DFT results

Compound  System  Theory  Remark  Largest angle subtended at Si by C and H [°]  Minimum Cl-Si-H angle [°]  Largest angle subtended at Si by Cl and H [°]  H-Si-H bond angle [°]
gaseous SiH2MeCl⁻  doublet, anion of: chloro(methyl)silane  ωB97X-D3(BJ)  the ion is at best metastable  107  92  160  100